* tetragonal ZnGa2SnN4 (No. 121): TASK effective mass of electrons 0.15 mₑ
* Cd8SeTe7 (P-42m): r2SCAN (remark: doubtful) lattice thermal conductivity (κ_xx + κ_yy + κ_zz)/3 at room temperature 4.736 W/m-K, lattice thermal conductivity perpendicular to the c axis at room temperature 4.781 W/m-K, lattice thermal conductivity parallel to c (300 K) 4.647 W/m-K, average lattice thermal conductivity of the isotopically pure crystal at room temperature 4.787 W/m-K
* hexagonal Ca5Pd (No. 189): r2SCAN (remark: without LO-TO splitting) highest Γ-point phonon frequency 207 cm-1
* cubic Sr3MgO (No. 221): LDA (remark: doubtful) D(E) averaged from about 0.2 eV below to about 0.2 eV above E_F 0.821 states/eV per atom
* monoclinic In4SeS3 (No. 8), -0.5% biaxial strain in the (100) plane: r²SCAN+D3(BJ) maximum distance from S to its first-shell neighbors 2.528 Å, out-of-plane strain ε_⊥ for the (100) orientation 0.364 %
* rhombohedral Mo2Si3C5 (No. 160), +2% biaxial strain in the (0001) plane: SOGGA D(E) averaged from about 0.2 eV below to about 0.2 eV above E_F 0.337 states/eV per atom, strain energy 11.74 meV atom⁻¹, mean biaxial stress (tension positive) 8.267 GPa
* monoclinic K4H2ClBr (No. 10): PBEsol static dielectric constant ε_0 7.0
* trigonal Mo2TiS3Se3 (No. 156): rVV10 density ρ 5.262 g/cm3, avg. NN distance r_NN 2.489 Å, cell parameter a 3.381 Å, lattice parameter c 18.26 Å, avg. NN distance at the Mo site (6 neighbors) 2.528 Å